{"compound": "C12H16Cl4N2Pd", "space_group": "C2/m, no. 12", "method": "r2SCAN+rVV10", "mean electron mass [electron masses]": 7.60}
{"compound": "Na2BiGaBr6", "space_group": "R3", "method": "r2SCAN shifted to the HSE06 gap + SOC", "refractive index at 589 nm (across c)": 2.51, "refractive index at 589 nm (along c)": 2.54}